At the PET-OMAD-S+D3(BJ) (machine-learned potential) level, 6H-carborundum (P63mc) (starting from the P63mc structure) shows an energy relative to the P3m1 structure of -1.47 meV/atom.